First-principles data

According to r²SCAN+SOC, a (1 1 0) slab of cubic InZnRhZr [F-43m, cubic] (9.1 Å thin film) has a workfunction of 4.2 eV.
According to r²SCAN+rVV10, neutral Sb on the Hf site in tetragonal Ni₄ZrHf₂Sb₄ [I-42m, tetragonal] (33-atom cell, chemical potentials of the pure elements) (remark: doubtful: it includes the strain energy of another functional's geometry) has a formation enthalpy of 3.3 eV.
At the PET-OMat-S (machine-learned potential) level, a neutral missing Pt atom in cubic SnPtTi₆ [Pm-3, cubic] (32-atom cell, chemical potentials of the pure elements) shows a formation enthalpy of 5.0 eV.
According to rMS-RPBEl, hexagonal BiNiLa [P6₃/mmc, hexagonal] has an electronic density of states near the Fermi level (within about 0.4 eV) of 0.552 states/eV per atom.
At the DFT-r2SCAN level, substitutional Si on the Ga site (next to 1 In, 1 S and 2 Se) in a sheet of ordered In₀.₂₅Ga₀.₇₅Se₀.₇₅S₀.₂₅ (1 out of 12) (remark: doubtful) shows a workfunction of 3.9 eV.
At the MACE-MPA-0 (machine-learned potential) level, substitutional Ta on the Zn site in ZnGeO₃ ilmenite (1 out of 8) shows a ΔE_sub of -0.8 eV.
At the DFT-HSE06 level, substitutional Ga on the Al site (site 1 of 3) in tetragonal Al₃NiPt₂ [P-4m2, tetragonal] (1 out of 12) shows an electronic density of states near the Fermi level (within about 0.4 eV) of 0.370 states/eV per atom.
At the DFT-PBEsol level, monoclinic InSeO₃F [P2₁/m, monoclinic] shows a lowest q = 0 optical phonon frequency ν_opt (minus sign if imaginary) of 26.15 cm⁻¹.
According to DFT-PBEsol, monoclinic GaCdAgTeSe₂ [Cc, monoclinic] has a computed E_gap of 0.0 eV.
According to HSEsol, a neutral missing Ga atom (next to 3 As and 1 P) in monoclinic Al₃Ga₃PAs₅ [Pm, monoclinic] (24-site supercell) (remark: doubtful: the moment doesn't fit the electron count, so bands are partly filled on this k-mesh) has a computed largest energy gap near the Fermi level of 1.108 eV, a computed gap between the highest occupied and lowest unoccupied levels of 0.000 eV, a total spin magnetic moment of the cell of 1.248 μB and a largest on-site spin moment of 0.275 μB.
At the DFT-r2SCAN level, a (1 0 0) slab of orthorhombic Ga₂Co₃Ge₂ [Immm, orthorhombic] (9.7 Å thin film) shows an avg. NN distance rNN of 2.353 Å, a vertical distance between the film's topmost and bottommost nuclei of 8.360 Å and a minimum interatomic distance of 2.242 Å.
At the DFT-r2SCAN level, neutral La on the Ga site in rhombohedral GaIr₃La₂ [R-3m, rhombohedral] (24-site supercell) shows an electronic density of states near the Fermi level (within about 0.4 eV) of 0.554 states/eV per atom.
At the PBEsol+DMFT level, rhombohedral CoMgO₃ [R-3, rhombohedral] shows a highest long-lived on-site d-electron moment in the paramagnetic (PM) phase of 0.977 μB and a largest unscreened (instantaneous) d-shell local moment of 1.544 μB.
According to DFT-HSE06, As substituting for Sn in Pb3SnO6 [R-3] (1 in 4) has a computed largest energy gap near the Fermi level of 1.143 eV and a computed gap between the highest occupied and lowest unoccupied levels of 0.000 eV.
At the r²SCAN+rVV10 level, Co3Ni3Cu [P63/m] shows an electronic density of states near the Fermi level (within about 0.4 eV) of 0.926 states/eV per atom, a spin polarization near the Fermi level of -68.85 % and a largest on-site spin moment of 1.999 μB.
According to WC, orthorhombic ZrCo₂Ge₂ [Fmmm, orthorhombic] has an electronic density of states near the Fermi level (within about 0.4 eV) of 0.719 states/eV per atom.
According to DFT-HSE06, a (0 1 0) slab of orthorhombic ordered Ga₀.₅Al₀.₅As₀.₅Sb₀.₅ [Pmm2, orthorhombic] (10.5 Å thin film) has a surface energy γ of 0.6 J/m2.
At the HISS level, the (010) surface of Sr3Al2Ge2 [Immm] (4.8 Å film) shows a computed E_gap of 0.0 eV.
According to DFT-PBEsol, a (1 0 1) slab of tetragonal Al₂ZnSc₃ [P4/mmm, tetragonal] (12.5 Å thin film) has a workfunction of 3.7 eV.
At the PBEsol+D3(BJ) level, a (0 0 1) slab of beta-KBH₄ (16.3 Å thin film) shows an electron affinity (EA) of 0.7 eV.
At the DFT-HSE06 level, Ag8Sb [I4/mmm] (remark: doubtful: it includes the strain energy of another functional's geometry) shows a ΔHf of 0.0 eV atom⁻¹.
According to SevenNet-0 (machine-learned potential), orthorhombic Hg₄BeS₂Se₃ [Imm2, orthorhombic] has an average volume per atom of 26 Å3/atom.
At the DFT-HSE06 level, neutral Co on the In site in hexagonal In₃CoY₈ [P6₃mc, hexagonal] (24-site supercell) shows a computed gap between the highest occupied and lowest unoccupied levels of 0.000 eV.
According to r²SCAN+SOC, a (0 1 0) slab of monoclinic La₆PSb₅ [C2/m, monoclinic] (20.3 Å thin film) has an electronic density of states near the Fermi level (within about 0.2 eV) of 0.205 states/eV per atom.
According to r²SCAN+D3(BJ), Bi2O2BrI [P4mm] has an average electron effective mass of 0.36 mₑ.
According to HSE06+D3, a sheet of Sc2S2BrI [Pmm2] (2 layers) (remark: doubtful) has an electron affinity (EA) of 4.0 eV.
According to vdW-DF2, monoclinic AsP [P2₁/m, monoclinic] (remark: doubtful: it includes the strain energy of another functional's geometry) has a ΔHf of 0.2 eV atom⁻¹.
According to HSEsol, a (0 1 0) slab of orthorhombic In₂Co [Fddd, orthorhombic] (7.0 Å thin film) has an electronic density of states near the Fermi level (within about 0.2 eV) of 0.238 states/eV per atom, a spin polarization near the Fermi level of 13.58 % and a largest on-site spin moment of 1.779 μB.
At the DFT-PBEsol level, a (0 1 0) slab of monoclinic Sn₄Zn₂Sr₃ [C2/m, monoclinic] (9.3 Å thin film) shows a workfunction of 3.4 eV.
According to DFT-r2SCAN, Cs2Pt3Te4 [Fmmm] has a direction-averaged hole mass mh (harmonic mean) of 0.882 mₑ.
According to WC, a (0001)-oriented film of Ag₃Mg (approximately 7 Å thick, with Zn on the outermost Ag sites) (remark: doubtful) has an electronic density of states near the Fermi level (within about 0.2 eV) of 0.443 states/eV per atom.
According to DFT-PBEsol, monoclinic NiCuBaF₆ [C2, monoclinic] has a net spin moment of 0.3 μB per atom.